Computed values

C₂Cu₃GaLa₂Os₄ (space group I4mm)
functional: GGA-PBEsol
transverse speed of sound in a polycrystal: 2.739 km/s
elastic Debye temperature: 367.1 K

RuSbZr (space group F4̄3m), (110) surface, film thickness 15.5 Å
functional: HISS
density of states within about 0.2 eV of the Fermi level: 0.757 states/eV per atom

Ta₂Ti (space group I4/mmm), (110) surface, film thickness 13.9 Å
functional: PBEsol+SOC
work function: 4.76 eV

F₆SbTl (space group C2/m), (100) surface, film thickness 11.4 Å
functional: GGA-PBEsol
ionization energy: 8.44 eV

Hf3Mn2Ir (space group P4/mmm), (110) surface, 8.9 Å film
functional: GGA-PBEsol
calculated band gap: 0.00 eV

Ni₅Si (space group Cmmm), neutral V_{Ni} center (site 2 of 3), simulation box of 36 atoms
functional: GGA-PBEsol
remark: doubtful
net spin moment of the cell: 3.342 μB

Cd₃S₂Se (space group P6₃mc), neutral V_{Se} center, 36-atom host supercell, chemical potentials taken from the elemental phases
functional: HSE
remark: doubtful: it includes the strain energy of another functional's geometry
formation energy: 3.02 eV

TaTe₆Zr₂ (space group C2/m), isolated sheet, 1L
functional: r²SCAN+D3(BJ)
calculated band gap: 0.00 eV

NbSbTi₂ (space group P4/mmm), (110) surface, film thickness 7.3 Å
functional: TM
density of states within about 0.2 eV of the Fermi level: 1.212 states/eV per atom

Pd₄Yb₃ (space group R3̄)
functional: r²SCAN
remark: doubtful
lattice constant a: 13.02 Å

RhSn2 (space group I4/mcm), (101) surface, 6.4 Å film
functional: r²SCAN
density of states within about 0.2 eV of the Fermi level: 0.459 states/eV per atom

LaNbOP (space group P4/nmm)
functional: MS0
density of states within about 0.2 eV of the Fermi level: 0.464 states/eV per atom

LaMg₂ (space group P6₃/mmc)
functional: HSE
density of states within about 0.4 eV of the Fermi level: 0.828 states/eV per atom

Sc₄SiTe₃ (space group P2/c), S_{Te} center (site 1 of 3), on 1 of 12 sublattice sites
functional: LDA
remark: doubtful: it includes the strain energy of another functional's geometry
substitution energy: -1.51 eV

Al₃MnRh₂ (space group P4/mmm)
functional: HSE
remark: doubtful: it includes the strain energy of another functional's geometry
formation energy: -0.88 eV/atom

GeMg₄Se₈Si (space group F4̄3m)
functional: r²SCAN
density: 4.364 g/cm³
mean distance to the nearest neighbour: 2.450 Å
lattice constant a: 10.81 Å
mean distance from Si to its 4 nearest neighbours: 2.319 Å
mean distance from Ge to its 4 nearest neighbours: 2.402 Å